1. Cu (space group No. 225), gallium as a solute on the (111) face, Ga adatom at an fcc hollow site on the terrace, unreconstructed vicinal (557) surface, A-type steps, terrace width 12.4 Å, one Ga per 7.6 Å of step length: DFT-PBEsol vertical distance above the unrelaxed terrace plane 1.89 Å, minimum Ga-Cu distance 2.44 Å